Simulation summary

Calculations on Cl on O's site in amorphous In-Ga-Zn oxide (In:Ga:Zn = 1:4:1) (at an O site originally bonded to Ga at 1.91 Å, Zn at 1.92 Å, In at 2.44 Å, Fermi level at the conduction band minimum, against ½Cl2 and ½O2) with hybrid DFT (HSE06) (remark: a learned potential made the glass; not checked against measurements; one site in one model) yield a formation energy (charge +1) of 1.37 eV.
Calculations on the adsorbed Ta(HBr)NBr3 species on the N-terminated (10-11) facet of ε-phase TaN with rev-vdW-DF2 (remark: this method missed its lab check; some starts fell apart, so it may be short-lived) yield a formation energy (against Ta(s), HBr(g), NH3(g) and H2(g)) of -7.33 eV.
With r2SCAN+rVV10//rev-vdW-DF2, we obtain for Ru(Me-amd)2(CO) adsorbed on Ru(10-15) (Me-amd: N,N'-dimethylacetamidinate) (remark: the same calculation in rev-vdW-DF2 missed its lab check; some starts fell apart, so it may be short-lived) a formation energy (against Ru(s), CH4(g), NH3(g), H2O(g) and H2(g)) of 6.71 eV.
With r2SCAN+rVV10//rev-vdW-DF2, we obtain for CH3C(ads) on Mo(321) (remark: the same calculation in rev-vdW-DF2 missed its lab check) a formation energy (against CH4(g) and H2(g)) of 0.97 eV.
With optB88-vdW//rev-vdW-DF2, we obtain for CHOH adsorbed on Al/Rh-terminated RhAl(110) (remark: the same calculation in rev-vdW-DF2 missed its lab check) a formation energy (against CH4(g), H2O(g) and H2(g)) of 1.63 eV.
With r2SCAN+rVV10//rev-vdW-DF2, we obtain for Si-terminated IrSi(011) slab (axes b < a < c) carrying adsorbed CHCHCCCH (remark: the same calculation in rev-vdW-DF2 missed its lab check) a formation energy (against CH4(g) and H2(g)) of 6.74 eV.
Calculations on surface-bound TiHCl3 on aluminum-terminated Al3Ti(110) with rev-vdW-DF2 (remark: this method missed its lab check) yield a formation energy (against Ti(s), HCl(g) and H2(g)) of -5.86 eV.
Calculations on interstitial fluorine in amorphous indium gallium zinc oxide (In:Ga:Zn = 2:2:1) (fluoride site in the -1 state, F–cation distances 2.09 Å (Zn), 2.27 Å (In), 2.32 Å (In), EF at the CB edge, vs. ½F2) with HSE06 (relaxed in HSE06) (remark: a learned potential made the glass; not checked against measurements; one site in one model) yield a formation energy (charge -1) of -3.36 eV.
Calculations on In on Al's site near the interface of amorphous Al2O3 on amorphous InGaZn4O7 (0.9 Å into the amorphous Al2O3 from interface 1, at a site bonded to 4 O, Fermi level at the VBM of amorphous InGaZn4O7, against tetragonal In and fcc Al) with DFT (r2SCAN) (remark: one site in one model; not converged with the cell's size; not checked against measurements) yield a formation energy (charge +1) of 4.78 eV.
Calculations on the Cl dopant at the O site of amorphous Ga-Zn-O with cation ratio Ga:Zn = 1:1 (in place of an O atom that was bonded to Ga at 1.83 and 1.88 Å and Zn at 1.99 Å, Fermi level at the bottom of the conduction band, with 1/2 Cl2 and 1/2 O2 as references) with hybrid DFT (HSE06) (remark: a learned potential made the glass; not checked against measurements; one site in one model; includes a lasting rearrangement of the glass) yield a formation energy (charge +1) of 2.69 eV.
Calculations on one H atom captured in an O vacancy in a-InGaZnO_x (In:Ga:Zn = 3:2:1) (averaged over sites, Fermi level at EC, chemical potentials from ½O2 and ½H2) with HSE06 (relaxed in HSE06) (remark: a learned potential made the glass; not checked against measurements; some of its traps are shallow in r2SCAN, and may ionise in a larger cell) yield a formation energy (charge -1) of 4.51 eV.
Calculations on cyclo[C(CH2CH3)CH2CH2CHCH]* on Ir(211) with RPBE//rev-vdW-DF2 (remark: the same calculation in rev-vdW-DF2 missed its lab check) yield a formation energy (against CH4(g) and H2(g)) of 6.06 eV.
Calculations on SiClOH on Si-terminated hexagonal MoSi2(10-11) with RPBE//rev-vdW-DF2 (remark: the same calculation in rev-vdW-DF2 missed its lab check) yield a formation energy (against H2O(g), SiH4(g), HCl(g) and H2(g)) of -1.69 eV.
With r2SCAN+rVV10//rev-vdW-DF2, we obtain for CH3C(CH)O adsorbed on Al-terminated RuAl(100) (remark: the same calculation in rev-vdW-DF2 missed its lab check) a formation energy (against CH4(g), H2O(g) and H2(g)) of 2.34 eV.
Calculations on Al(CH3)Cl adsorbed on IrAl(110) exposing both Al and Ir atoms with RPBE//rev-vdW-DF2 (remark: the same calculation in rev-vdW-DF2 missed its lab check) yield a formation energy (against Al(s), CH4(g), HCl(g) and H2(g)) of -1.74 eV.
Calculations on surface-bound CHC on silicon-terminated Mo3Si(110) with r2SCAN+rVV10//rev-vdW-DF2 (remark: the same calculation in rev-vdW-DF2 missed its lab check) yield a formation energy (against CH4(g) and H2(g)) of 3.18 eV.
With HSE06 (relaxed in HSE06), we obtain for an interstitial O2 molecule in a-InGaO with In:Ga = 1:1 (void-adjacent site where it sits as triplet O2 in charge state 0, neither O bonded to a metal, EF at the CBM, relative to O2 gas) (remark: a learned potential made the glass; not checked against measurements, and a related check on crystals missed; without dispersion; one site in one model) a formation energy (charge 0) of 1.78 eV, a formation energy (charge -1) of 0.84 eV and a formation energy (charge -2) of 0.13 eV.
With HSE06 (relaxed in HSE06), we obtain for the N_O defect in melt-quenched amorphous InGaZnO4 (quench rate: 270 K/ps) (n-type limit (EF at the CBM), ½N2 and ½O2 reservoirs, O site with pre-defect bonds Zn–O 1.89, 1.95, 2.10 Å and In–O 2.17 Å) (remark: a learned potential made the glass; not checked against measurements, and a related check on crystals missed; one site in one model) a formation energy (charge +1) of 5.35 eV, a formation energy (charge 0) of 4.57 eV and a formation energy (charge -1) of 3.32 eV.
Calculations on cyclo[CH(SiH2)CHCHCHCH] adsorbed on Ni/Si-terminated NiSi(111) with rev-vdW-DF2 (remark: this method missed its lab check) yield a formation energy (against SiH4(g), CH4(g) and H2(g)) of 3.90 eV.
With optB88-vdW//rev-vdW-DF2, we obtain for Rh(CH3C(O)CHC(CH2)O)(acac) adsorbed on Rh(111) (acac: acetylacetonate) (remark: the same calculation in rev-vdW-DF2 missed its lab check) a formation energy (against Rh(s), CH4(g), H2O(g) and H2(g)) of 8.58 eV.
With HISS, we obtain for near-interface oxygen vacancy in a-SiO2/a-InGaZnO4 (3.2 Å deep in a-SiO2 from interface 1, bonded to 2 Si, for EF at the valence band edge of a-InGaZnO4 and O2 molecules as the reservoir) (remark: one site in one model; includes a wider rearrangement of the stack; not converged with the cell's size; not checked against measurements) a formation energy (charge +2) of -1.49 eV.
Calculations on interstitial hydrogen in amorphous indium gallium zinc oxide (In:Ga:Zn = 5:1:3) (average for 6 sites where 2 In and 1 Zn surround the hydroxyl oxygen, Fermi energy at the conduction band edge, chemical potential set by ½H2) with hybrid DFT (HSE06) (remark: a learned potential made the glass; not checked against measurements) yield a formation energy (charge +1) of -1.13 eV.
Calculations on CNH2 adsorption on Ru/Si-terminated CsCl-type RuSi(110) with RPBE//rev-vdW-DF2 (remark: the same calculation in rev-vdW-DF2 missed its lab check) yield a formation energy (against CH4(g), NH3(g) and H2(g)) of 2.37 eV.
With DD-PBE0, we obtain for the N_O defect in a-In-Ga-Zn-O with a cation ratio of In:Ga:Zn = 2:1:2 (in place of an O atom that was bonded to Ga at 1.82 and 1.85 Å and Zn at 1.98 Å, Fermi level at the bottom of the conduction band, with 1/2 N2 and 1/2 O2 as references) (remark: a learned potential made the glass; not checked against measurements, and a related check on crystals missed; a single hole may be bound too weakly; one site in one model) a formation energy (charge 0) of 4.62 eV.
With hybrid DFT (HSE06), we obtain for near-interface oxygen vacancy in a-HfO2/a-In3GaZn2O8 (distance to interface 1 = 2.0 Å, in a-HfO2, neighbors 2 × Hf, 1 × Zn, EF − E_VBM(a-In3GaZn2O8) = 0, μ from the O2 molecule) (remark: one site in one model; the carrier is trapped on other atoms nearby; not converged with the cell's size; not checked against measurements) a formation energy (charge +1) of 2.43 eV.
Calculations on surface-bound CH2N on silicon-terminated NbSi2(10-12) with RPBE//rev-vdW-DF2 (remark: the same calculation in rev-vdW-DF2 missed its lab check; the surface itself rearranges) yield a formation energy (against CH4(g), NH3(g) and H2(g)) of 1.42 eV.
Calculations on ZnCl(ads) on Ni(111) with r2SCAN+rVV10//rev-vdW-DF2 (remark: the same calculation in rev-vdW-DF2 missed its lab check) yield a formation energy (against Zn(s), HCl(g) and H2(g)) of -1.59 eV.
Calculations on an interstitial O2 molecule in a-InZnO with In:Zn = 1:5 (at a site beside a void where it rests at charge 0 as a triplet O2 molecule, with O bonded to Zn at 2.27 Å, and O bonded to Zn at 2.34 Å, Zn at 2.50 Å, Fermi level at the conduction band minimum, against O2 gas) with HSE06 (relaxed in HSE06) (remark: a learned potential made the glass; not checked against measurements, and a related check on crystals missed; without dispersion; one site in one model) yield a formation energy (charge -1) of 0.33 eV and a formation energy (charge -2) of 0.06 eV.
With HSE06 (relaxed in HSE06), we obtain for F on O's site in amorphous In-Ga-Zn oxide (In:Ga:Zn = 1:2:1) (at an O site originally bonded to Zn at 1.99 Å, In at 2.16 Å, Ga at 2.18 Å, In at 2.23 Å, Fermi level at the conduction band minimum, against ½F2 and ½O2) (remark: a learned potential made the glass; not checked against measurements; one site in one model; includes a lasting rearrangement of the glass) a formation energy (charge -1) of -0.12 eV.
With r2SCAN+rVV10//rev-vdW-DF2, we obtain for CCCHCCF2 on the Al-terminated (001) surface of θ-phase CuAl2 (remark: the same calculation in rev-vdW-DF2 missed its lab check) a formation energy (against CH4(g), HF(g) and H2(g)) of 8.71 eV.
Calculations on missing oxygen atom in amorphous In-Ga-Zn oxide with In, Ga and Zn in the atomic ratio 3:1:1 (averaged over sites, EF = CBM, ½O2 reference) with HISS (remark: a learned potential made the glass; not checked against measurements) yield a formation energy (charge +2) of 3.69 eV.
With RPBE//rev-vdW-DF2, we obtain for SiClCH2CHCH2 adsorbed on Co/Si-terminated CoSi(100) (remark: the same calculation in rev-vdW-DF2 missed its lab check) a formation energy (against CH4(g), SiH4(g), HCl(g) and H2(g)) of 1.81 eV.